Simulation summary

ScAgSn (F-43m)
functional: PBEsol+SOC
computed band gap E_g: 0.00 eV

Al2RhZr (P4/mmm)
functional: hybrid DFT (HSE06)
computed band gap E_g: 0.00 eV

ZnGaScO4 (R3m)
functional: hybrid DFT (HSE06)
computed band gap E_g: 4.21 eV

normal spinel Mg2TiO4 (Fd-3m)
functional: hybrid DFT (HSE06)
computed band gap E_g: 6.26 eV

CdPb3Se4 (C2/m), biaxially strained by -2.25% in the (010) plane
functional: HSE12
remark: doubtful: the k-points may have missed a band edge, or a crossing of bands
computed band gap E_g: 1.35 eV

Ga2ZnPd2Sc (P-3m1), with the lattice vectors of ScPd2AgGa2
functional: DFT (r2SCAN)
computed band gap E_g: 0.00 eV

Na3WO3F3 (R3), +1.2% uniaxial strain along [0001]
functional: DD-PBE0
computed band gap E_g: 8.59 eV

HfRh2Zn (I4/mmm), on the lattice of TaRh2Zn
functional: SCAN+rVV10
computed band gap E_g: 0.00 eV

MgLa2 (I4/mmm)
functional: hybrid DFT (HSE06)
computed band gap E_g: 0.00 eV

K2GeAs2 (Ibam)
functional: DFT (r2SCAN)
computed band gap E_g: 1.13 eV

orthorhombic PdSi, -3% (001) biaxial strain, out-of-plane dimension fixed
functional: DFT (r2SCAN)
computed band gap E_g: 0.00 eV
lab value: unstrained PdSi (B31, Pnma): band gap 0 eV (a metal, no gap)

Rb2TiCl2Br4 (C2/m)
functional: LAK
computed band gap E_g: 2.02 eV

Al3InSb4 (I-42m)
functional: hybrid DFT (HSE06)
computed band gap E_g: 1.58 eV

GaAl2B2P5 (Cm)
functional: hybrid DFT (HSE06)
computed band gap E_g: 1.16 eV

Zr4Ti2N3 (Cm), with the lattice vectors of Ti2Nb4N3
functional: DFT-LDA
computed band gap E_g: 0.00 eV

Mn3Mg3Se4Te2 (P3m1), with the lattice vectors of Mg3Zn3Se4Te2
functional: AM05
computed band gap E_g: 0.00 eV

BaLiSi (P63/mmc)
functional: HSE12s+SOC
remark: doubtful: it relaxed to a cell whose proportions differ from the given one's by over 8%
computed band gap E_g: 0.00 eV

Bi3O4I (P4/mmm)
functional: LAK
computed band gap E_g: 1.95 eV

Mn5S4Se (Cm)
functional: hybrid DFT (HSE06)
remark: not the ground state
computed band gap E_g: 1.92 eV

Zn4AuPt3 (P4/mmm)
functional: DFT (r2SCAN)
computed band gap E_g: 0.00 eV

CaYAu2Li2 (Cm)
functional: r²SCAN+SOC
computed band gap E_g: 0.00 eV

GaCu2ScO4 (P-3m1), under 12 GPa
functional: DD-RSH-CAM
computed band gap E_g: 3.50 eV

AuTaZr (P4/nmm)
functional: hybrid DFT (HSE06)
computed band gap E_g: 0.00 eV

IrLiRb2I2Br4 (C2/m)
functional: evGW0@r²SCAN
computed band gap E_g: 3.82 eV